Calculated properties

Compound & System & Method & Remark & Result \\
\hline
interstitial oxygen near the interfaces of SiO2 with the two polar faces of 4H-SiC (model 3) & 0.7 Å into the amorphous SiO2 from interface 1, the Si face, (0001), of 4H-SiC against SiO2, bonded to 1 C + 1 Si at charge +2, bonded to 2 Si at charge -2 & HSE & one site in one model & net spin moment of the cell at charge -2 0.00 Bohr magnetons; O–Si bond length, the shortest bond of the O atom, in charge state -2 1.616 angstrom; IAO charge on the oxygen atom (q = -2) -0.95 e \\
extra H atom at an interstitial site near the amorphous La2O3/amorphous SiO2 interface & on the a-La2O3 side, 5.3 Å from interface 2, bonds: 1 O at charge +1, 3 La at charge -1 & HSE & one site in one model & net spin moment of the cell at charge +1 0.00 Bohr magnetons; H–O bond length, the shortest bond of the H atom, in charge state +1 0.977 angstrom; IAO charge on the hydrogen atom (q = +1) 0.36 e \\
Si vacancy near the interface of Hf0.5Zr0.5O2/SiO2 on (001)-oriented Si & in Si, 7.2 Å from interface 1 (upper Si(001) face in contact with SiO2), site coordinated by 4 Si & HSE & one site in one model & net spin moment of the cell at charge 0 0.00 Bohr magnetons; nearest Si–Si spacing across the vacancy for q = 0 2.97 angstrom \\
oxygen vacancy near the interface between Al2O3 and As-terminated GaAs(001) & d = 5.9 Å from interface 1 (upper As-terminated GaAs(001)/a-Al2O3 interface) into amorphous Al2O3, coordinated by 3 Al & HSE & one site in one model & net spin moment of the cell at charge 0 0.00 Bohr magnetons; nearest Al–Al spacing across the vacancy for q = 0 2.77 angstrom \\
interstitial H near the pseudomorphic In0.5Ga0.5As/InP(001) interface & 1.1 Å into the InP layer from interface 1, coordination 1 P (q = +1) and 2 In (q = -1) & HSE & one site in one model & net spin moment of the cell at charge 0 1 Bohr magnetons; H–P bond length, the shortest bond of the H atom, in charge state 0 1.449 angstrom; IAO charge on the hydrogen atom (q = 0) -0.01 e; largest atomic Hirshfeld spin population, on In, charge state 0 0.36 Bohr magnetons \\
extra O atom at an interstitial site near the amorphous HfO2/amorphous InGa3Zn2O8 interface & 0.1 Å inside amorphous HfO2 from interface 2, 1×Hf + 2×O bonding in charge state +2, 2×Hf + 1×In in charge state -2 & HSE & one site in one model & net spin moment of the cell at charge +2 0.00 Bohr magnetons; d_min of the O atom (bond to O, q = +2) 1.399 angstrom; IAO charge on the oxygen atom (q = +2) 0.00 e \\
an O vacancy near the interface of Al2O3/SiO2 on Si(001) & 1.4 Å into the amorphous SiO2 from interface 4, the lower (001) face of Si against SiO2, at a site bonded to 2 Si & HSE & one site in one model & net spin moment of the cell at charge +2 0.00 Bohr magnetons; nearest Si–Si spacing across the vacancy for q = +2 6.19 angstrom \\
one Br atom on suspended monolayer h-BN containing a six-atom single-ring pore edged by 6 atoms, each terminated with one H & at its landing spot on the sheet & HSE06-D3(BJ) on r2SCAN+rVV10 geometries & - & net spin moment 1 Bohr magnetons; calculated Eg at Γ (72-atom periodic sheet) 1.98 eV \\